amorphous InGaZnO₄ cooled from the melt at 3 K/ps, O atom (bonded to 1 Ga and 3 Zn; 3.62 Å from the defect) at an O vacancy (charge 0; the missing O was bonded to 3 In and 1 Zn; nearest metals Zn at 1.7 Å, In at 1.8 Å, In at 2.6 Å, In at 3.1 Å and In at 3.3 Å) by r2SCAN (remark: not checked against measurements; a learned potential made the glass; with the core hole its sign may differ) => initial-state O 1s binding-energy shift (relative to its element's mean in the defect-free film) -0.24 eV, initial-state O 1s binding-energy shift (relative to the same atom without the defect) 0.04 eV
(001)-(2×1) surface of Si, clean away from the reaction site, reaction I* + H* → HI(g) (recombinative desorption) at the two atoms of one dimer (Si-I and Ge-H), slab model with a 2.36 nm² lateral cell by rev-vdW-DF2//r2SCAN+rVV10 (remark: r2SCAN+rVV10 missed its lab check on barriers; no saddle was found) => activation barrier 2.26 eV
the gas-phase dissociation BMe2(iPr) → BMe2 + iPr by PBE0-D3(BJ)//ωB97X-D3(BJ) (remark: not checked against measurements) => bond dissociation energy at 0 K 3.88 eV
gas-phase dissociative electron attachment e⁻ + Rh(C5Me5)(cod) → Rh(C5Me5)⁻ + cod, cod: 1,5-cyclooctadiene by r2SCAN-D4//ωB97X-D3(BJ) (remark: not checked against measurements) => thermochemical threshold energy at 0 K 3.30 eV
N occupying the oxygen site in amorphous 2:1:1 In-Ga-Zn oxide, O site, originally CN = 4 with r(Zn–O) = 1.91, 1.95 Å and r(In–O) = 2.18, 2.28 Å by HSE06 (relaxed in HSE06) (remark: a learned potential made the glass; not checked against measurements, and a related check on crystals missed; one site in one model) => reaction energy of filling the O vacancy (negative if favourable) (from ½N2, charge 0 when empty and -1 when filled, Fermi level at the conduction band minimum) 0.19 eV, reaction energy of filling the O vacancy (negative if favourable) (from ½N2, charge +2 when empty and -1 when filled, Fermi level at the conduction band minimum) 0.34 eV
monoclinic ZrO2 (P21/c), Hg on Zr's site, net spin 1 μB at charge +1 and 0 μB at charge 0, in a metastable form at charge +1 by HISS + one-dimensional multiphonon theory with HSE06 coupling (remark: the host also self-traps holes; such values missed their lab check badly, and real capture can be far faster) => direct multiphonon capture cross-section at 300 K (hole capture at charge 0) 2.5e-15 cm²
Si–H oxidation in SiH(SiH₃)₂–H (Si cluster model) by H₂O₂(aq), stepwise oxidative pathway, 1 M etchant, 3 added explicit waters by r2SCAN-D4/SMD//B3LYP-D4 (remark: this method missed its lab check; the change with temperature is unreliable) => log10 of the Eyring rate per bond in s⁻¹ (80 °C, 1 mol/L of etchant) -3.8
dipalladium silicide (P6̄2m), isolated 0.9 nm thick (0001) slab, 5-atomic-layer slab, Pd/Si termination on both sides, each cut 1.75 Å above the adjacent Pd/Si layer by PBEsol + non-self-consistent spin-orbit coupling on rescaled r2SCAN geometries => density of states at the Fermi level 0.167 states/(eV atom)
gallium(III) arsenide (P6₃mc), inversion boundary (IDB* model) with (101̄0) boundary plane by r2SCAN (remark: not checked against measurements) => fault energy 212 mJ/m²
non-crystalline Ga₂O₃, Ga atom (bonded to 6 O; 3.98 Å from the defect) at interstitial H (charge +1; as a hydroxyl; nearest metals Ga at 2.4 Å, Ga at 2.5 Å, Ga at 2.7 Å, Ga at 3.1 Å and Ga at 3.3 Å) by r2SCAN (remark: not checked against measurements; a learned potential made the glass; includes a lasting rearrangement of the glass; without the cell's charged background, about 0.2 eV higher per unit of positive charge; with the core hole its sign may differ) => initial-state Ga 1s binding-energy shift (relative to its element's mean in the defect-free film) -0.22 eV, initial-state Ga 1s binding-energy shift (relative to the same atom without the defect) 0.00 eV
OH-covered a-SiO₂ with 4.1 OH nm⁻², reaction O-H* + SiMe3(NC4H8) → O-SiMe3* + pyrrolidine (first ligand exchange), slab model with a 1.45 nm² lateral cell by r2SCAN+rVV10 (remark: one patch of a glass that a learned potential made; the saddle covers only part of the step) => Bader charge of the reacting O atom at the transition state -1.66 e, Bader charge of the reacting H atom at the transition state 0.40 e, Bader charge of the reacting Si atom at the transition state 3.01 e, Bader charge of the reacting N atom at the transition state -1.18 e
Ga–As oxidation by H₂O₂(aq) in GaAs modeled as the Ga(OH)₂(H₂O)-AsH₂ cluster, stepwise oxidative pathway, 1 M etchant, 4 added explicit waters by LC-ωPBE-D3(BJ)/SMD//B3LYP-D4 (remark: this method missed its lab check; includes the metal's uptake of water; the metal may hold too few waters) => Gibbs energy of the reactant complex relative to the separated reactants (25 °C) -6.1 kJ/mol, Gibbs energy of the first transition state relative to the separated reactants (As-O forms, O-O breaks and 2 H transfers, 25 °C) 121.0 kJ/mol, Gibbs energy of the first intermediate relative to the separated reactants (with the bond whole and no new group other than water on the metal after the oxidant has split, 25 °C) -260.0 kJ/mol, Gibbs energy of the second transition state relative to the separated reactants (2 H transfers, 25 °C) -262.2 kJ/mol, Gibbs energy of the second intermediate relative to the separated reactants (with the bond whole and no new group other than water on the metal after the oxidant has split, 25 °C) -290.5 kJ/mol, Gibbs energy of the third transition state relative to the separated reactants (Ga-O forms and Ga-As breaks, 25 °C) -275.8 kJ/mol
an O vacancy holding one H in amorphous In-Ga-Zn oxide (In:Ga:Zn = 1:3:2), charge +1, with H bonded to Zn at 1.68 Å, In at 2.05 Å, and 2.76 Å from the nearest O by r2SCAN (remark: a learned potential made the glass; this method's wavenumbers just missed their lab check) => highest harmonic wavenumber of H 1340 cm-1, Bader charge of H -0.46 e
titanium monocarbide (Fm3̄m), randomly distributed Cl_C substitutional defects, concentration 12% on the carbon sublattice, 5.8 per 100 sites overall, frozen ions, orientationally averaged by LDA + Kubo-Greenwood on PBEsol geometries (remark: not checked against measurements) => residual resistivity 105 μΩ cm, residual resistivity per defect concentration 18 μΩ cm per % of sites
gaseous OsH4, name: osmium tetrahydride by B2GP-PLYP-D3(BJ)//ωB97X-D3(BJ) (remark: not checked against measurements) => vertical ionization energy 9.19 eV, adiabatic ionization energy 8.43 eV, vertical electron affinity 0.57 eV, adiabatic electron affinity 1.09 eV, anion vertical detachment energy 1.60 eV
the gas-phase reaction TiCl(NH2)3 → TiCl(NH2)2 + NH2 by a collision-limit estimate on ωB97M-V//PBE0-D3(BJ) (remark: not checked against measurements) => log10 of an upper bound on the high-pressure rate constant in s⁻¹ (200 °C) -18.2, log10 of an upper bound on the high-pressure rate constant in s⁻¹ (300 °C) -11.8, log10 of an upper bound on the high-pressure rate constant in s⁻¹ (400 °C) -7.3
isolated slab with 6 metal-atom layers built from bulk P21/c HfO₂ in the (1̄01) orientation, uncovered surfaces by r2SCAN+rVV10 (remark: the same calculation in HSE06 missed its lab check; the k-mesh can miss a band edge) => ionisation energy (from the bulk band edge, mean of both faces) 6.82 eV
amorphous Al₂O₃ film surface with an areal OH density of 7.2/nm², bis(ethylbenzene)molybdenum adsorbed on a full inhibitor layer of butylphosphonic acid (bound by BuPO3H2 + OH* → PC4H10O3* + H2O; 5.4 per nm²), less one molecule per cell,, 1.11 nm² supercell, gas pressure 10 Pa by transition-state theory on rev-vdW-DF2//r2SCAN+rVV10 (remark: not checked against measurements; crowded by its periodic images; one patch of a glass that a learned potential made; the reference layer relaxed to a lower form; the slab has a lower form; with estimated vibrations) => log10 of the equilibrium fractional coverage by the intact molecule, ignoring reactions (250 °C) -7.3
wurtzite gallium(III) nitride, Ir at an interstitial site (Irᵢ), ground-state configuration in each charge state by r2SCAN (remark: not checked against measurements) => lowest principal value of the elastic dipole (positive if it expands the crystal) (charge +3, Fermi level at the valence band top) 10.7 eV, middle principal value of the elastic dipole (positive if it expands the crystal) (charge +3, Fermi level at the valence band top) 27.1 eV, highest principal value of the elastic dipole (positive if it expands the crystal) (charge +3, Fermi level at the valence band top) 27.1 eV
gas-phase electron-impact dissociative ionization VCl₃(SH) + e⁻ → SH⁺ + VCl₃ + 2e⁻ by CCSD(T)//ωB97X-D3(BJ) (remark: not checked against measurements; some of this molecule's thresholds have a large triples correction) => thermochemical threshold energy at 0 K 12.82 eV
amorphous TiO₂ film surface with an areal OH density of 4.1/nm², tricarbonyl(trimethylenemethane)ruthenium adsorbed on a full inhibitor layer of ethanol (bound by EtOH + OH* → C2H5O* + H2O; 4.1 per nm²), less one molecule per cell,, 1.46 nm² of surface per supercell by transition-state theory on optB88-vdW//r2SCAN+rVV10 (remark: not checked against measurements; one patch of a glass that a learned potential made; with estimated vibrations) => Arrhenius activation energy of molecular desorption (250 °C) 0.69 eV, log10 of the rate constant of molecular desorption in s⁻¹ (150 °C) 9.3, log10 of the rate constant of molecular desorption in s⁻¹ (250 °C) 10.9, log10 of the rate constant of molecular desorption in s⁻¹ (350 °C) 11.9
tantalum mononitride (P6̄m2), randomly distributed Ta vacancies, concentration 6% on the tantalum sublattice, 2.9 per 100 sites overall, frozen ions, orientationally averaged by PBEsol + Kubo-Greenwood (remark: not checked against measurements; unreliable and perhaps mostly an artifact, as the method gives even the perfect crystal a sizable resistivity; the host has few or slow carriers, so it may be off severalfold) => residual resistivity 585 μΩ cm, residual resistivity per defect concentration 200 μΩ cm per % of sites
formation of SiF(OH)₃ and SiH₄ from HF and Si(OH)₃(SiH₃) in aqueous solution, pure water as a continuum only, non-dissociated solutes at 1 mol/L by DLPNO-CCSD(T)/CBS//B3LYP-D4 plus ωB97M-V/SMD solvation (remark: checked against only a few measurements; the continuum hydrates HF too weakly) => Gibbs energy of reaction at 25 °C -160.9 kJ/mol
In-Ga-Zn oxide (amorphous, 3:1:2 metal atomic ratio), O atom (bonded to 1 In and 2 Ga; 2.86 Å from the defect) at an O vacancy holding two H (charge +2; as one H on metal and a hydroxyl; the missing O was bonded to 2 In, 1 Ga and 1 Zn; nearest metals In at 2.0 Å, In at 2.2 Å, Ga at 2.2 Å, Zn at 2.9 Å and Ga at 3.4 Å) by HSE06 on r2SCAN geometries (remark: such values missed their lab check; a learned potential made the glass) => quadrupole coupling C_Q of ¹⁷O 4.99 MHz
atomic O on the Al/Co-terminated CoAl(110) surface, 1.5 O atoms/nm², most stable site by RPBE on rescaled rev-vdW-DF2 geometries (remark: the same calculation in rev-vdW-DF2 missed its lab check on pure metals) => adsorption energy (O taken from gaseous H2O minus H2, negative if exothermic) -0.44 eV
interstitial H at the coincidence interface of Al3Sc(111) with Ti-terminated TiN(111), one solute atom per 0.87 nm², matched at 1:4 surface cells, rotated by 0°, TiN strained by -3.4% and -3.4% by r2SCAN (remark: not checked against measurements; an idealized interface, with no sites tried inside the TiN; the conductor would break within itself first) => free-surface segregation energy from an interstitial site in bulk Al3Sc (negative if bound) (solute on the Al3Sc fracture surface) -1.24 eV
slab model of the tetragonal Hf₀.₅Zr₀.₅O₂ (101) surface (P42/nmc, free-standing, 6 cation layers), indexed on a 3.6 × 3.6 × 5.2 Å cell, Hf and Zr in alternate planes, bare, doped with 2 La for Hf and 1 O vacancy per 45 Å² cell, dopants in the outermost cation layer by one-shot HSE06 on r2SCAN+rVV10 orbitals and geometries (remark: not checked against measurements; the doped film is only metastable; the k-mesh can miss a band edge) => ionisation energy (face near the dopants) 7.43 eV, ionisation energy (far face) 7.89 eV, electron affinity (face near the dopants) 1.87 eV, electron affinity (far face) 2.33 eV, computed band gap (counting any surface states) 5.56 eV
beta-trisilicon tetranitride, B-on-Si substitution (B_Si), charge 0, spin 1/2, about Cs symmetry, nucleus: N with 1 B at 1.74 Å and 2 Si at 1.81 Å, with the most spin by DD-PBE0 on HSE06 geometries => isotropic ¹⁴N hyperfine coupling a 31.1 MHz, axial ¹⁴N hyperfine coupling b (A∥ = a + 2b) 36.8 MHz, quadrupole coupling eQVzz/h of ¹⁴N 3.39 MHz, net spin on the atom (in its Voronoi cell) 0.743 electrons
gaseous TiMeF, name: fluoro(methyl)titanium by r2SCAN-D4//ωB97X-D3(BJ) (remark: the singlet is spin-contaminated, so the true gap is probably about twice this) => electronic energy of the singlet relative to the triplet 0.39 eV
zirconium disilicide (Cmcm), O atoms dispersed at random in the lattice interstices, 2.9 defects per 100 lattice sites, static lattice, directionally averaged by r2SCAN + Kubo-Greenwood on PBEsol geometries (remark: not checked against measurements; over 15% unsure, as the sampled cells differ; the extrapolation to zero broadening is over 20% unsure) => residual resistivity 68.3 μΩ cm, residual resistivity per defect concentration 23 μΩ cm per % of sites
reaction Ti(N(CH3)2)2(Cp)* → Ti(N(CH3)2)(Cp)* + N(CH3)2* on Si-terminated C49-TiSi2(021) (axes a < c < b) by r2SCAN+rVV10//rev-vdW-DF2 (remark: the same calculation in rev-vdW-DF2 missed its lab check; the saddle has no imaginary mode on a rigid slab) => activation barrier from the adsorbed reactant 0.21 eV
decomposition of surface-bound CH₃N(C)CH₂CCH₂ to surface-bound CH₃N(C)CH₂CCH and hydrogen adatom on Ni(111) by RPBE//rev-vdW-DF2 => activation barrier from the adsorbed reactant 0.24 eV